Relaxed structures from a DFT study of the aqueous cleavage of the Ge-Ge bond of Ge(OH)F2-GeH3 (a cluster model of germanium) by F⁻; 3 further explicit waters

They can include metastable forms and fragments. Learned potentials proposed many of the starting structures.

The reactants' complex (3 F, 2 Ge, 10 H and 4 O atoms, charge -1, singlet), relaxed in B3LYP-D4 in a continuum of water:
19
pbc="F F F"
O 1.034 0.765 -1.628
Ge -0.699 0.997 -1.459
F -0.882 2.022 0.017
F -0.972 2.284 -2.666
Ge -2.43 -0.731 -1.566
F 2.033 -1.133 -0.324
O -0.074 0.657 2.388
O -0.216 -1.815 0.921
O 2.598 0.199 1.834
H 2.449 -0.307 0.985
H -3.397 -0.244 -2.653
H -1.723 -2.031 -1.953
H -3.078 -0.775 -0.182
H -0.388 1.227 1.664
H 0.9 0.587 2.24
H 0.619 -1.633 0.423
H -0.311 -1.021 1.486
H 1.419 -0.025 -1.109
H 3.118 0.976 1.581

The products' complex (3 F, 2 Ge, 10 H and 4 O atoms, charge -1, singlet), relaxed in B3LYP-D4 in a continuum of water:
19
pbc="F F F"
O -1.781 -1.146 -0.649
Ge -0.157 -1.546 -1.308
F 0.325 -2.382 0.266
F -0.626 -0.767 -2.889
Ge 0.815 0.244 2.526
F 0.033 -3.105 -2.154
O 0.6 2.224 -0.996
O 1.28 -0.468 -1.23
O -2.166 1.668 -0.773
H -2.119 0.691 -0.714
H 1.024 1.419 3.5
H 2.081 0.076 1.667
H 0.569 -1.044 3.331
H -0.394 0.535 1.627
H -1.224 1.935 -0.848
H 1.795 -0.661 -0.429
H 0.883 1.283 -1.081
H -1.846 -1.448 0.272
H 0.908 2.491 -0.117

An intermediate (3 F, 2 Ge, 10 H and 4 O atoms, charge -1, singlet), relaxed in B3LYP-D4 in a continuum of water:
19
pbc="F F F"
O -1.395 0.782 -0.378
Ge -0.174 -0.314 -1.154
F -1.558 -1.507 -1.629
F 0.404 -1.572 0.019
Ge 0.819 -0.132 -3.37
F 1.178 0.828 -0.405
O -1.022 -1.758 2.461
O 1.637 1.284 2.189
O -1.151 1.048 2.392
H -2.285 0.439 -0.561
H -0.051 -0.876 -4.393
H 0.911 1.363 -3.716
H 2.225 -0.747 -3.301
H -0.527 -1.843 1.625
H -1.133 -0.784 2.548
H -0.181 1.189 2.467
H 1.536 1.083 1.228
H -1.294 1.017 1.418
H 2.064 0.5 2.564

An intermediate (3 F, 2 Ge, 10 H and 4 O atoms, charge -1, singlet), relaxed in B3LYP-D4 in a continuum of water:
19
pbc="F F F"
O -1.823 0.274 -0.186
Ge -0.285 1.115 1.194
F -1.321 2.626 0.973
F 0.755 2.032 2.428
Ge 0.822 -1.068 1.424
F -1.562 0.63 2.509
O -0.818 -1.577 -1.833
O 1.253 0.07 -2.388
O 0.69 1.67 -0.331
H -1.483 -0.461 -0.777
H 1.98 -1.259 0.421
H 1.409 -1.207 2.848
H -0.174 -2.23 1.219
H 0.366 2.529 -0.642
H -2.521 -0.125 0.357
H 1.083 0.679 -1.613
H -0.001 -1.069 -2.081
H 2.129 -0.311 -2.223
H -0.499 -2.32 -1.297

An intermediate (3 F, 2 Ge, 10 H and 4 O atoms, charge -1, singlet), relaxed in B3LYP-D4 in a continuum of water:
19
pbc="F F F"
O 0.267 1.427 -0.148
Ge 1.239 1.194 1.534
F -0.086 2.128 2.258
F 2.566 2.056 0.725
Ge -2.662 0.1 -0.193
F 2.139 1.281 3.099
O 0.211 -1.952 -0.613
O 1.223 -0.569 1.549
O 1.308 0.058 -2.115
H 0.365 -2.91 -0.605
H -3.612 -0.148 1.061
H -3.832 0.342 -1.246
H -2.488 -1.46 -0.542
H 2.278 0.04 -2.097
H -0.712 1.074 -0.134
H 1.023 -0.799 -1.721
H 0.823 -0.995 0.752
H 0.711 0.971 -0.939
H -0.762 -1.837 -0.626
